Q: What does r2SCAN+U+rVV10 give for Cs2LiMnBr6 (space group P-3m1)?
A: The site moments (Mn) is 4.16 μB and the site moments (Br) is -0.05 μB.

Task: estimate the r2SCAN+rVV10 result for C₁₅H₁₀Cl₂O (space group #2).
Answer: electron density of states mass 5.4 m_e, effective density of conduction states at 300 K 3.2e+20 per cm³, distance to the next conduction band 0.41 eV, hole mass 4.3 m_e, hole density of states mass 8.2 m_e and effective density of valence states at 300 K 5.9e+20 per cm³

Task: estimate the r2SCAN+U result for Li₄CuMn₃(PO₄)₄ (space group #6).
Answer: nearest neighbours (P–O) 1.52 Å, nearest neighbours (Cu–O) 1.96 Å, nearest neighbours (Li–O) 2.06 Å and nearest neighbours (Mn–O) 2.09 Å

Q: What does r2SCAN give for Sc₈Ge₃Te₄S (space group #166)?
A: The mean Bader basin volume (Sc) is 11.9 Å³, the mean Bader basin volume (Ge) is 31.8 Å³, the mean Bader basin volume (Te) is 36.9 Å³ and the mean Bader basin volume (S) is 27.9 Å³.

Task: estimate the r2SCAN result for CaY3S4 (space group I4/mmm).
Answer: elastic constant (C11) 217 GPa, elastic constant (C12) 29.7 GPa, elastic constant (C13) 24.4 GPa, elastic constant (C33) 221 GPa, elastic constant (C44) 36.0 GPa and elastic constant (C66) 34.3 GPa

Task: estimate the r2SCAN result for Hf₂Cd intermetallic (space group #139).
Answer: interband ε2 (3 eV) 19 and interband ε2 (5 eV) 7.3

Q: What does r2SCAN+rVV10 give for Bi8Te9 (space group R-3m) (remark: metallic, and in good metals electrons carry most of the heat)?
A: The bulk over shear modulus is 1.66, the longitudinal sound speed is 2.69 km/s, the transverse sound speed is 1.55 km/s, the mean sound speed is 1.72 km/s, the Debye temperature is 157 K and the minimum lattice thermal conductivity is 0.30 W/(m K).

Q: What does r2SCAN give for Ni₂Cu₂Zn₃ intermetallic (space group #65)?
A: The width of hyperbolic range is 0.00 eV and the mean interband ε2 from 800 to 2500 nm is 25.

Q: What does r2SCAN+U+rVV10 give for potassium calcium nickel chloride (KCaNiCl₆) (space group #5)?
A: The mean Bader charge (K) is 0.88 e, the mean Bader charge (Ca) is 1.59 e, the mean Bader charge (Ni) is 1.19 e and the mean Bader charge (Cl) is -0.61 e.

Q: What does r2SCAN give for Ti₂SbS (space group #160)?
A: The mean Bader charge (Ti) is 1.36 e, the mean Bader charge (Sb) is -1.05 e and the mean Bader charge (S) is -1.68 e.

Q: What does r2SCAN give for Sr2PtCu (space group Amm2)?
A: The interband ε2 (3 eV) is 7.1 and the interband ε2 (5 eV) is 3.8.

Task: estimate the r2SCAN result for Cs2TlAl3F12 (space group R-3m).
Answer: distance to the next valence band 1.74 eV